DFT results

r2SCAN run on cesium calcium magnesium fluoride (Cs₄CaMg₃F₁₂) (R3̄m, #166), for T = 300 K finished: median heat-carrier MFP = 24 nm, median phonon group velocity (heat-carrying modes) = 2.2 km s⁻¹, median lifetime of heat-carrying phonons = 9.6 ps
r2SCAN run on Ag2FeSnS4 (I-42m), at 300 K finished: κL ∥ a (within one 100 nm grain) = 1.2 W/mK, b-axis lattice thermal conductivity of a single 100 nm grain = 1.2 W/mK, κL ∥ c (within one 100 nm grain) = 0.64 W/mK
r2SCAN run on lanthanum vanadium germanide (LaVGe₃) (P6₃/mmc, #194) (remark: without LO-TO splitting) finished: top zone-centre optical mode = 277 cm^-1
r2SCAN run on CuAgP₂O₆ (C2/c, #15) (remark: has imaginary modes; without LO-TO splitting) finished: top zone-centre optical mode = 1252 cm^-1
r²SCAN+SOC run on barium magnesium copper antimonide (Ba₃Mg₂Cu₂Sb₄) (P3̄m1, #164), valence-band holes (remark: The undoped crystal's own electrons and holes change the coefficient by 10 μV/K or more up to 10¹⁹ per cm³ at 600 K and up to 10¹⁹ at 900 K, and the second set's often at heavier doping and lower temperature too. Those values hang on the gap, and on giving electrons and holes the same relaxation time. r2SCAN usually makes a gap too narrow. HSE06 gives these bands a gap of 0.56 eV) finished: 300 K Seebeck coefficient when doped to 1e+18 carriers per cubic centimeter = 313 μV/K, 300 K Seebeck coefficient when doped to 1e+19 carriers per cubic centimeter = 136 μV/K, 300 K Seebeck coefficient when doped to 1e+20 carriers per cubic centimeter = 52 μV/K
r²SCAN+U run on lanthanum nickel oxide (La₂NiO₄) (Cmce, #64), Ni 2p3/2 core level finished: core-level binding energy referenced to the VBM = 856.05 eV
r2SCAN run on lithium lanthanum gold oxide (LiLa₄AuO₈) (Cmmm, #65) finished: hull distance = 0.0 meV/atom, E_coh per atom = 6.08 eV atom⁻¹, theoretical density = 7.13 g/cm^3, DFT+SOC formation energy = -2.989 eV atom⁻¹
r2SCAN run on L10 PtV, for T = 300 K finished: third-order anharmonic force in classically sampled thermal configurations as a percent of the harmonic force = 14, percentage share of four-phonon interactions in the scattering of heat-conducting phonons = 7, coherence contribution to lattice thermal conductivity in percent = 0.00
r2SCAN run on sarcopside-type Mg₃P₂O₈ finished: mean force-constant self-term for Mg = 163 N/m, mean force-constant self-term for P = 1047 N/m, mean force-constant self-term for O = 353 N/m
r²SCAN+rVV10 run on MoCrSe₂S₂ (P6̄m2, #187), for T = 300 K finished: frequency at which the normalised accumulated lattice thermal conductivity reaches 50% = 90 cm^-1, frequency at which the normalised accumulated lattice thermal conductivity reaches 90% = 151 cm^-1
r²SCAN+SOC run on Li2Si (R-3m) (remark: The undoped crystal's own electrons and holes change the coefficient by 10 μV/K or more up to 10²¹ per cm³ at 300 K, up to 10²¹ at 600 K and up to 10²¹ at 900 K, and the second set's often at heavier doping and lower temperature too. Those values, of which some even have their sign reversed, hang on the overlap, and on giving electrons and holes the same relaxation time. r2SCAN can close a real gap. HSE06 gives these bands no gap) finished: Seebeck coefficient at zero doping and 300 K with 1/τ(E) ∝ DOS(E) = -1 μV/K, Seebeck coefficient at zero doping and 600 K with 1/τ(E) ∝ DOS(E) = -1 μV/K, Seebeck coefficient at zero doping and 900 K with 1/τ(E) ∝ DOS(E) = -1 μV/K
r²SCAN+rVV10 and r²SCAN run on aluminum sulfide (Al₂S₃) (Cmc2₁, #36) finished: maximum squared thickness-shear coupling factor = 1.9 %, maximum e31,f = 0.36 C/m2, maximum energy harvesting figure of merit = 1.4 GPa
r2SCAN run on niobium nickel nitride (Nb₄Ni₂N) (Fd3̄m, #227) finished: mean force-constant self-term for Nb = 226 N/m, mean force-constant self-term for Ni = 136 N/m, mean force-constant self-term for N = 252 N/m
r²SCAN+SOC run on titanium platinum gallium antimonide (Ti₂Pt₂GaSb) (I4̄2d, #122), n-type carriers (remark: The undoped crystal's own electrons and holes change the coefficient by 10 μV/K or more up to 10¹⁹ per cm³ at 900 K, and the second set's often at heavier doping and lower temperature too. Those values hang on the gap, and on giving electrons and holes the same relaxation time. HSE06 gives these bands a gap of 1.34 eV) finished: 300 K Seebeck coefficient when doped to 1e+18 carriers per cubic centimeter = -542 μV/K, 300 K Seebeck coefficient when doped to 1e+19 carriers per cubic centimeter = -348 μV/K, 300 K Seebeck coefficient when doped to 1e+20 carriers per cubic centimeter = -175 μV/K, 300 K Seebeck coefficient when doped to 1e+21 carriers per cubic centimeter = -56 μV/K
r²SCAN+SOC run on Ba₃IrC₃N₃ (P6₃/m, #176), n-type carriers (remark: The undoped crystal's own electrons and holes change the coefficient by 10 μV/K or more up to 10¹⁸ per cm³ at 600 K and up to 10¹⁹ at 900 K, and the second set's often at heavier doping and lower temperature too. Those values hang on the gap, and on giving electrons and holes the same relaxation time. r2SCAN usually makes a gap too narrow. HSE06 gives these bands a gap of 1.15 eV) finished: 900 K Seebeck coefficient when doped to 1e+18 carriers per cubic centimeter = -256 μV/K, 900 K Seebeck coefficient when doped to 1e+19 carriers per cubic centimeter = -358 μV/K, 900 K Seebeck coefficient when doped to 1e+20 carriers per cubic centimeter = -207 μV/K, 900 K Seebeck coefficient when doped to 1e+21 carriers per cubic centimeter = -59 μV/K
r2SCAN run on Ca2ZnMoO6 (R3), at 300 K finished: cutoff frequency for 50% of the phonon heat transport in 100 nm grains = 73 cm^-1, cutoff frequency for 90% of the phonon heat transport in 100 nm grains = 213 cm^-1